formula, symmetry, system, functional, remark, result
NbNi₇, P6̄m2, "neutral Nb-on-Ni antisite (site 3 of 3), 24-atom simulation cell", DFT-PBEsol, "doubtful: the average over energy may be far from the value at the Fermi level itself, and can even change the other way", density of states within about 0.4 eV of the Fermi level 1.083 states/eV per atom
SrNiSn₃, I4mm, -, DFT-PBEsol, -, density of states within about 0.4 eV of the Fermi level 0.352 states/eV per atom
CaMg14Zr, P4/mmm, "neutral Ca-on-Mg antisite (site 4 of 5), 32-atom cell", DFT-PBEsol, -, density of states within about 0.4 eV of the Fermi level 0.604 states/eV per atom
Rh₃PtTe₈, C2/m, "neutral vacancy on the Rh sublattice (site 1 of 2), 36-atom simulation cell", DFT-HSE06, -, density of states within about 0.4 eV of the Fermi level 0.347 states/eV per atom
PrLiIn₅, P4/mmm, -, optPBE-vdW, -, density of states within about 0.4 eV of the Fermi level 0.932 states/eV per atom; spin polarisation near the Fermi level 53.11 %; largest spin moment on one atom 2.077 μB
Ba₂Pt₆GaGe, R3̄m, "neutral vacancy on the Ba sublattice, 30-atom simulation cell", DFT-PBEsol, -, density of states within about 0.4 eV of the Fermi level 0.356 states/eV per atom
Ba2YPd3Sb4, C222, -, N12, -, density of states within about 0.4 eV of the Fermi level 0.410 states/eV per atom
Hf₂NbC₃, P3̄m1, -, BEEF-vdW, -, density of states within about 0.4 eV of the Fermi level 0.255 states/eV per atom
CaPt₂AuO₆, C2/m, -, HSE03, -, density of states within about 0.4 eV of the Fermi level 0.207 states/eV per atom
MgRu₆As₄, P6̄m2, -, HSE03, -, density of states within about 0.4 eV of the Fermi level 0.414 states/eV per atom
YAg8Al4, C2/m, "In substituting for Al, 1 in 8", DFT-r2SCAN, -, density of states within about 0.4 eV of the Fermi level 0.319 states/eV per atom
Sn8Si7C, P1, -, DFT-PBEsol, -, density of states within about 0.4 eV of the Fermi level 0.184 states/eV per atom